Computed values

Pd5 Pt2 [No. 12], neutral vacancy on the palladium sublattice (VPd) (next to 9 Pd and 3 Pt), 28-site supercell, μ_Pd at the Pd-rich limit / DFT-r2SCAN / E_f: 1.21 eV
As4 B1 Ga3 [No. 156], neutral interstitial hydrogen atom (H_{i}), 32-atom supercell, elemental reference states / optB88-vdW (remark: doubtful: it includes the strain energy of another functional's geometry) / E_f: 0.29 eV
Y8CTe3S3 [R-3m], neutral Te-on-Y antisite (5-fold site), 30-atom cell, from the pure elements / DFT-PBEsol / E_f: 2.13 eV
Y6RuI10 [P-1], neutral O interstitial, 34-atom cell, from the pure elements / DFT-r2SCAN (remark: doubtful: the cells may be in different spin or electronic states, so their differences needn't come from the stated change) / E_f: -5.28 eV
Y3Rh9Sn3Si2 [P-62m], neutral Si vacancy, 34-atom cell, from the pure elements / DFT-HSE06 (remark: doubtful: it includes the strain energy of another functional's geometry) / E_f: 3.64 eV
Al3 O7 P1 [No. 160], neutral interstitial hydrogen atom (H_{i}), 33-atom supercell, elemental reference states / WC (remark: doubtful: it includes the strain energy of another functional's geometry) / E_f: 4.02 eV
Al1 As3 In5 Sb3 [No. 6], neutral interstitial hydrogen atom (H_{i}), 24-atom supercell, elemental reference states / DFT-r2SCAN / E_f: 1.28 eV
Al1 In3 P1 Sb3 [No. 25], neutral phosphorus interstitial (P_{i}), 32-atom supercell, elemental reference states / r2SCAN+rVV10 (remark: doubtful: it includes the strain energy of another functional's geometry) / E_f: 1.69 eV